DFT results

Crystal	Space group	Functional	Y 4d PDOS at EF (states/eV/Y atom)	Ni 3d PDOS at EF (states/eV/Ni atom)	Pd 4d PDOS at EF (states/eV/Pd atom)
Y3Ni2Pd	P4/mmm	DFT-r2SCAN	0.61	0.50	0.16